## AlCo₂Ta₂ in P4/mbm, no. 127, (100)-oriented surface, 10.2 Å thick film
OFR2 results
remark: doubtful: it includes the strain energy of another functional's geometry
E_surf: 2.81 J/m²

## NiCoZr₂Sb₂ in I4̄2d, no. 122, (110)-oriented surface, 6.4 Å thick film
r2SCAN results
E_surf: 1.45 J/m²

## ZnHg₂MgS₄ in R3m, no. 160, (112̄0)-oriented surface, 4.0 Å thick film
AM05 results
remark: doubtful: it includes the strain energy of another functional's geometry
E_surf: 0.29 J/m²

## Ga₂Pt₂CaBa in P3̄m1, no. 164, (112̄0)-oriented surface, 8.8 Å thick film
MS0 results
remark: doubtful: it includes the strain energy of another functional's geometry
E_surf: 0.81 J/m²

## PdPtZrMg in F4̄3m, no. 216, (110)-oriented surface, 6.9 Å thick film
EAM (force field) results
E_surf: 1.46 J/m²

## AuPdPtTi in I4̄m2, no. 119, (100)-oriented surface, 3.9 Å thick film
r2SCAN results
E_surf: 1.82 J/m²

## KAs in P2₁2₁2₁, no. 19, (001)-oriented surface, 5.8 Å thick film
PET-OMAD-S (machine-learned potential) results
E_surf: 0.21 J/m²

## PdRbCsS₂ in Imm2, no. 44, (010)-oriented surface, 11.0 Å thick film
HSE03 results
remark: doubtful: it includes the strain energy of another functional's geometry
E_surf: 0.48 J/m²

## Bi₂PdRuHf₂ in I4̄2d, no. 122, (010)-oriented surface, 6.8 Å thick film
r2SCAN results
remark: doubtful: it includes the strain energy of another functional's geometry
E_surf: 1.39 J/m²

## europium orthochromite (CrEuO₃), (100)-oriented surface, 8.1 Å thick film
CHGNet 0.3.0 (machine-learned potential) results
remark: not the ground state
E_surf: 0.85 J/m²

## AlGa₂InP₄ in P3m1, no. 156, (112̄0)-oriented surface, 3.9 Å thick film
BLYP+D3(BJ) results
remark: doubtful: it includes the strain energy of another functional's geometry
E_surf: 0.92 J/m²

## Ag4Zn2Ga5 in C2/m, (001) surface, 18.9 Å film
r2SCAN results
E_surf: 0.92 J/m²

## CoPtCu in P4mm, (110) surface, 7.6 Å film
r2SCAN+rVV10 results
remark: doubtful: it includes the strain energy of another functional's geometry
E_surf: 2.34 J/m²

## Cu2O in Cmcm, (100) surface, 7.4 Å film
rVV10 results
remark: doubtful: it includes the strain energy of another functional's geometry
E_surf: 0.63 J/m²

## Pt₈Ir in I4/mmm, no. 139, (110)-oriented surface, 11.7 Å thick film
r2SCAN results
E_surf: 2.00 J/m²

## AgMoZr₆ in C2/m, no. 12, (100)-oriented surface, 11.6 Å thick film
PET-OMat-S (machine-learned potential) results
E_surf: 1.43 J/m²